Simulation summary

When HBr(ads) on Br-precovered Mo(321) with an Br areal density of 7.2 × 10^14 cm⁻² (surface cell area 1.11 nm²) is calculated with rev-vdW-DF2, the closest Br(ads)–Mo(surf) contact is 2.81 Å and the Br-H bond length of the adsorbed species is 1.47 Å.